Simulation summary

Crystal & Symmetry & Functional & Result \\
\hline
Ca2CuAuP2 & No. 187 & r²SCAN & solar absorptivity of the opaque material 61 %; visible light transmission (VLT) through a 10 nm film 23 %; width of the energy range where the principal components of Re ε differ in sign 0.00 eV; average interband dielectric loss factor ε″ over the 800–2500 nm band 3.2 \\
Ca5YbO6 & C2/m & r²SCAN & solar absorptivity of the opaque material 89 %; visible light transmission (VLT) through a 10 nm film 90 %; width of the energy range where the principal components of Re ε differ in sign 0.00 eV; average interband dielectric loss factor ε″ over the 800–2500 nm band 2.4 \\
Eu4Bi2O & I4/mmm & r2SCAN+rVV10 & solar absorptivity of the opaque material 67 %; visible light transmission (VLT) through a 10 nm film 48 %; width of the energy range where the principal components of Re ε differ in sign 0.00 eV; average interband dielectric loss factor ε″ over the 800–2500 nm band 10 \\
LaAu4Sb & No. 216 & r²SCAN & solar absorptivity of the opaque material 40 %; visible light transmission (VLT) through a 10 nm film 15 %; average interband dielectric loss factor ε″ over the 800–2500 nm band 41 \\
BiSb2 & No. 12 & r2SCAN+rVV10 & solar absorptivity of the opaque material 48 %; visible light transmission (VLT) through a 10 nm film 14 %; width of the energy range where the principal components of Re ε differ in sign 0.00 eV; average interband dielectric loss factor ε″ over the 800–2500 nm band 9.7 \\
TiRuSi & No. 62 & r²SCAN & solar absorptivity of the opaque material 45 %; visible light transmission (VLT) through a 10 nm film 17 %; width of the energy range where the principal components of Re ε differ in sign 0.00 eV; average interband dielectric loss factor ε″ over the 800–2500 nm band 33 \\
AgIn5O8 & No. 216 & r²SCAN & solar absorptivity of the opaque material 88 %; visible light transmission (VLT) through a 10 nm film 93 %; average interband dielectric loss factor ε″ over the 800–2500 nm band 1.4 \\
PbSn3Se4 & Cmmm & r2SCAN+rVV10 & solar absorptivity of the opaque material 43 %; visible light transmission (VLT) through a 10 nm film 10 %; width of the energy range where the principal components of Re ε differ in sign 0.00 eV; average interband dielectric loss factor ε″ over the 800–2500 nm band 16 \\
Ag5F & No. 8 & r²SCAN & solar absorptivity of the opaque material 32 %; visible light transmission (VLT) through a 10 nm film 58 %; width of the energy range where the principal components of Re ε differ in sign 0.00 eV; average interband dielectric loss factor ε″ over the 800–2500 nm band 22 \\
VAsP & C2/m & r²SCAN & solar absorptivity of the opaque material 50 %; visible light transmission (VLT) through a 10 nm film 19 %; width of the energy range where the principal components of Re ε differ in sign 0.00 eV; average interband dielectric loss factor ε″ over the 800–2500 nm band 17 \\
La6AsP5 & No. 12 & r2SCAN+rVV10 & solar absorptivity of the opaque material 66 %; visible light transmission (VLT) through a 10 nm film 48 %; width of the energy range where the principal components of Re ε differ in sign 0.00 eV; average interband dielectric loss factor ε″ over the 800–2500 nm band 9.4 \\
Ag5PTe2S4 & No. 38 & r²SCAN & solar absorptivity of the opaque material 68 %; visible light transmission (VLT) through a 10 nm film 56 %; width of the energy range where the principal components of Re ε differ in sign 0.54 eV; average interband dielectric loss factor ε″ over the 800–2500 nm band 3.2 \\
NaCuTeSe3 & No. 11 & r2SCAN+rVV10 & solar absorptivity of the opaque material 57 %; visible light transmission (VLT) through a 10 nm film 25 %; width of the energy range where the principal components of Re ε differ in sign 0.03 eV; average interband dielectric loss factor ε″ over the 800–2500 nm band 6.3 \\
Ba2PtGe & No. 11 & r²SCAN & solar absorptivity of the opaque material 57 %; visible light transmission (VLT) through a 10 nm film 37 %; width of the energy range where the principal components of Re ε differ in sign 0.00 eV; average interband dielectric loss factor ε″ over the 800–2500 nm band 16 \\
SrLaAuGe & No. 216 & r²SCAN & solar absorptivity of the opaque material 42 %; visible light transmission (VLT) through a 10 nm film 19 %; average interband dielectric loss factor ε″ over the 800–2500 nm band 44 \\
Ca2AuZn2P3 & No. 194 & r²SCAN & solar absorptivity of the opaque material 66 %; visible light transmission (VLT) through a 10 nm film 42 %; width of the energy range where the principal components of Re ε differ in sign 0.00 eV; average interband dielectric loss factor ε″ over the 800–2500 nm band 2.2 \\
ZnGeAsP & No. 160 & r²SCAN & solar absorptivity of the opaque material 65 %; visible light transmission (VLT) through a 10 nm film 46 %; width of the energy range where the principal components of Re ε differ in sign 0.00 eV; average interband dielectric loss factor ε″ over the 800–2500 nm band 3.2 \\
ScTaAl4 & No. 216 & r²SCAN & solar absorptivity of the opaque material 42 %; visible light transmission (VLT) through a 10 nm film 13 %; average interband dielectric loss factor ε″ over the 800–2500 nm band 36 \\
SrAuSb & P63/mmc & r2SCAN+rVV10 & solar absorptivity of the opaque material 56 %; visible light transmission (VLT) through a 10 nm film 19 %; width of the energy range where the principal components of Re ε differ in sign 0.00 eV; average interband dielectric loss factor ε″ over the 800–2500 nm band 8.0 \\
VGa2Al & No. 119 & r²SCAN & solar absorptivity of the opaque material 48 %; visible light transmission (VLT) through a 10 nm film 15 %; width of the energy range where the principal components of Re ε differ in sign 0.00 eV; average interband dielectric loss factor ε″ over the 800–2500 nm band 16 \\
Ca2AgAtO6 & No. 146 & r²SCAN & solar absorptivity of the opaque material 76 %; visible light transmission (VLT) through a 10 nm film 76 %; width of the energy range where the principal components of Re ε differ in sign 0.00 eV; average interband dielectric loss factor ε″ over the 800–2500 nm band 7.5 \\
ScTaN2 & No. 194 & r²SCAN & solar absorptivity of the opaque material 54 %; visible light transmission (VLT) through a 10 nm film 21 %; width of the energy range where the principal components of Re ε differ in sign 0.00 eV; average interband dielectric loss factor ε″ over the 800–2500 nm band 5.3 \\
ZrNiSi & No. 62 & r²SCAN & solar absorptivity of the opaque material 46 %; visible light transmission (VLT) through a 10 nm film 24 %; width of the energy range where the principal components of Re ε differ in sign 0.00 eV; average interband dielectric loss factor ε″ over the 800–2500 nm band 36 \\
Ba3In2Ge3 & No. 63 & r²SCAN & solar absorptivity of the opaque material 52 %; visible light transmission (VLT) through a 10 nm film 20 %; width of the energy range where the principal components of Re ε differ in sign 0.00 eV; average interband dielectric loss factor ε″ over the 800–2500 nm band 15 \\